Calculated properties

[r2SCAN meta-GGA] interstitial H at the Σ5 (310)[001] symmetric tilt grain boundary in rock-salt TiN, most stable interstitial site, one solute atom per 0.57 nm² (remark: not checked against measurements): segregation energy relative to an interstitial site in bulk TiN (negative = favourable) = -2.56 eV